First-principles data

Gd3Si2 [P4/mbm]; rev-vdW-DF2+U; net magnetic moment μ 4.5 μB/atom
Sc2TiInO6 [R3], at 4 GPa; GGA-PBEsol; volume per atom 11 Å^3/atom
H4Pb2CuO4I2 [P4mm]; GGA-PBEsol; highest spin moment of any atom 0.585 μB; median energy of optical transitions 5.447 eV
Co3NP [Cmcm]; MACE-MPA-0 (machine-learned potential); ΔHf -0.1 eV/atom
Al3B4P5As2 [Imm2]; r2SCAN+rVV10 (remark: doubtful: the gap is so narrow that the bands may be crossed or inverted); calculated band-gap energy 0.1 eV
Fe2TiSr3O9 [P4/mmm], +1.6% uniaxial strain along [110], other dimensions held; r²SCAN; mean distance to the closest neighbouring atom 2.091 Å; min. Ti–1NN distance 1.948 Å; d_max from Ti to its first coordination shell 1.966 Å
Cu2AuBa [R-3m]; HSE06; D(E) averaged from about 0.2 eV below to about 0.2 eV above EF 0.381 states/eV per atom; ⟨vF⟩ 6.549 10⁵ m/s; Hill-averaged shear modulus GH 14.74 GPa; VRH Young's modulus 40.29 GPa; c11 104.7 GPa; c12 62.58 GPa
Y2TaCo2 [Immm], -3% biaxial strain in the (001) plane; SOGGA; volume per atom 18 Å^3/atom
In4GeO4 [Cmc21]; GGA-PBEsol; volume per atom 22 Å^3/atom
HfTiSiGe [P21/m], +2.4% biaxial strain in the (001) plane; GGA-PBEsol; D(E) averaged from about 0.2 eV below to about 0.2 eV above EF 0.376 states/eV per atom; E_strained − E_unstrained 13.91 meV/atom; average in-plane stress (tensile positive) 5.628 GPa
TiPt [P2_13]; PET-OMat-S (machine-learned potential); longitudinal sound velocity vl (polycrystalline) 3.844 km s⁻¹; polycrystalline shear wave velocity 1.170 km s⁻¹; Debye characteristic temperature from elastic data 156.6 K
FeNaCs2I6 [P-3m1]; LAK; net magnetic moment μ 0.5 μB/atom
CdBH5 [C2/c]; GLLB-SC; calculated minimum direct band gap 4.031 eV
Co4CuAl5 [P4/mmm]; PBEsol+SOC; D(E) averaged from about 0.2 eV below to about 0.2 eV above EF 0.412 states/eV per atom
MgSiAsP [C2], I212121 order; HSE06; volume per atom 22 Å^3/atom
Rh7In [Fm-3m]; GGA-PBEsol (remark: without LO-TO splitting); ω_max(Γ) 261 cm⁻¹